compound; symmetry; case; theory; remark; magnetic moment [μB/atom]
MoWFe2As4; Pm; -; DFT (r2SCAN); -; 0.6
Mn₃CoNi₄; P4/mmm; +3% (001) biaxial strain, out-of-plane dimension fixed; DFT (PBEsol); -; 1.2
MnAgTl₂Te₄; I4̄2m; -; GAM; -; 0.5
CoPtPd₂; I4̄m2; -; DFT (r2SCAN); -; 0.8
FeI₄; I4̄2m; -; HSE06+D3(BJ); doubtful: it relaxed to a cell whose proportions differ from the given one's by over 8%; 0.8
Fe₃Co₄Si; P4/mmm; -; DFT (PBEsol); -; 1.7
Fe4CoNi15; P4/mmm; -3% uniaxial strain along [110]; DFT (PBEsol); doubtful; 1.1
Mo6Co7; R-3m; -; HLE17; -; 0.9
FeNi₉Zn₂; P4/mmm; at 2.5 GPa; DFT (PBEsol); -; 0.5
Sr₂NiTaO₆; Fm3̄m; -; DFT (r2SCAN); -; 0.1
Sr₂NiO₂Cl₂; I4/mmm; AFM stacking of FM (101) layers; DFT (r2SCAN); -; 0.0
Sr₂MnGe₂OS₆; P4̄2₁m; AFM stacking of FM (100) layers; hybrid DFT (HSE06); -; 0.0
MnCo₇; Fm3̄m; -; MGGAC; -; 1.9
CrFe₃Te₄; P4̄3m; -2% (001) biaxial strain; v2-sregTM; doubtful: the cells may be in different spin or electronic states, so their differences needn't come from the stated change; 1.0
WCo₃; P4/mmm; -; DFT (PBEsol); -; 0.9
Sc₄MoIr₃; I4/mmm; -; DFT (r2SCAN); doubtful; 0.2